At the r2SCAN+U level, CdNpO4 [Cmmm] shows an energy of formation of -2.42 eV per atom.
At the r2SCAN+rVV10 level, Pt$_{2}$BaAs [I$\bar{4}$2d] shows a states at Fermi level with spin-orbit coupling of 0.35 per eV per atom.
According to r2SCAN+rVV10, C$_{14}$H$_{14}$CdN$_{6}$O$_{3}$S$_{2}$ [C2/c] has a mean Bader charge (Cd) of 1.26 e, a mean Bader charge (C) of 0.45 e, a mean Bader charge (O) of -1.26 e, a mean Bader charge (N) of -1.35 e, a mean Bader charge (H) of 0.29 e and a mean Bader charge (S) of 0.14 e.
At the r2SCAN shifted to the HSE06 gap level, Pd$_{2}$CuNa$_{2}$O$_{6}$ [C2/m] shows a refractive index at long wavelengths of 2.35, an electronic permittivity of 5.51, a refractive index at 589 nm of 2.50, a birefringence at long wavelengths of 0.419, a birefringence at 589 nm of 0.534 and an onset of direct absorption at 1 per μm of 2.69 eV.
According to r2SCAN+rVV10, MoNb$_{2}$Se$_{4}$S$_{2}$ [R3m] has a largest spin moment within a sphere of 0.49 μB.
According to r2SCAN+U, Na$_{2}$VCO$_{7}$S [P2$_{1}$/m] has a calculated band gap of 3.13 eV.
According to DFT-r2SCAN, Ga$_{3}$FeSr [Pm$\bar{3}$m] has an interband ε2 (0.5 eV) of 11, an interband ε2 (0.75 eV) of 22, an interband ε2 (1 eV) of 15, an interband ε2 (1.25 eV) of 16, an interband ε2 (1.5 eV) of 30 and an interband ε2 (2 eV) of 25.
According to DFT-r2SCAN, Pd$_{2}$SrP$_{2}$ [P4/mmm] has a colour CIELAB (L*) of 71, a colour CIELAB (a*) of -5, a colour CIELAB (b*) of 7 and a colour CIELAB (C*) of 9.
According to DFT-r2SCAN, Al$_{2}$Pd$_{3}$Ti$_{4}$ [C2/m] has a states at the Fermi level of 0.60 per eV per atom.
According to r2SCAN+rVV10, HgTlO [C2/m] has a field gradient Vzz (Tl) of -25.7 ×10²¹ V/m², a field gradient's asymmetry (Tl) of 0.53, a field gradient Vzz (O) of 8.60 ×10²¹ V/m², a field gradient's asymmetry (O) of 0.03, a quadrupole coupling size (O) of 5.32 MHz and a highest NQR line (O) of 1.60 MHz.
According to DFT-r2SCAN, Fe$_{4}$Hf$_{3}$P$_{4}$ [Immm] has a magnetisation of 0.60 T and a spin polarisation at Fermi level of -64 %.
At the DFT-r2SCAN level, scheelite-type NaLaMo2O8 [I-4] shows a nearest neighbours (Mo–O) of 1.77 Å, a nearest neighbours (La–O) of 2.49 Å and a nearest neighbours (Na–O) of 2.52 Å.
At the DFT-r2SCAN level, IrNi$_{4}$La$_{2}$Sb$_{3}$ [P$\bar{4}$m2] shows a nearest neighbours (Ni–Ir) of 2.51 Å, a nearest neighbours (Ni–Sb) of 2.51 Å and a nearest neighbours (La–Sb) of 3.33 Å.
According to r2SCAN+rVV10, monoclinic Cl₆PaSc [C2/m, #12] has an energy of formation of -2.29 eV per atom.
According to r2SCAN+U, PuRb$_{2}$Cs$_{3}$F$_{9}$ [P$\bar{3}$m1] has a site moments (Pu) of 3.50 μB.
According to DFT-HSE06, Cr$_{2}$KCl$_{6}$ [P$\bar{3}$1m] has a sizes of the largest moments within atomic spheres (Cr) of 3.16 μB.
At the DFT-r2SCAN level, YMg3Cu3 [P63/m] shows a reflectance (450 nm) of 63 %, a reflectance (550 nm) of 70 %, a reflectance (633 nm) of 73 % and a reflectance (650 nm) of 73 %.
According to r2SCAN+rVV10, N$_{3}$H$_{13}$S$_{2}$O$_{8}$ [C2] has a density of 1.86 g/cm³. As measured, N3H13S2O8 (letovicite, triclinic, C2/c) has a density of 1.82 g/cm³ (calculated from X-ray cell).
According to DFT-r2SCAN, SnTi$_{2}$ [Cmcm] has a colour CIELAB (L*) of 76, a colour CIELAB (a*) of 2, a colour CIELAB (b*) of 1 and a colour CIELAB (C*) of 2.
At the r2SCAN+rVV10 level, Bi$_{2}$PbPo$_{4}$ [R$\bar{3}$m] shows a hole mass (in the ab plane) of 0.11 m_e and a hole mass (along c) of 0.17 m_e.
At the DFT-HSE06 level, C$_{20}$H$_{16}$Br$_{2}$CuN$_{8}$O$_{8}$ [P$\bar{1}$] shows a sizes of the largest moments within atomic spheres (Cu) of 0.74 μB.
At the DFT-r2SCAN level, Ag$_{3}$Ba$_{6}$Ge$_{5}$ [Cm] shows a nearest neighbours (Ge–Ge) of 2.59 Å, a nearest neighbours (Ag–Ge) of 2.82 Å, a nearest neighbours (Ba–Ag) of 3.32 Å and a nearest neighbours (Ba–Ge) of 3.36 Å.
According to r2SCAN+rVV10, C19H12INO [P21] has an electron density of states mass of 6.6 m_e, an effective density of conduction states at 300 K of 4.3e+20 per cm³, a distance to the next conduction band of 0.00 eV, a hole mass of 13 m_e, a hole density of states mass of 14 m_e and an effective density of valence states at 300 K of 1.4e+21 per cm³.
According to DFT-r2SCAN, Sc5Rh4Al [P4/mmm] has a permittivity at 633 nm (ε1) of -3.3 and a permittivity at 633 nm (ε2) of 13.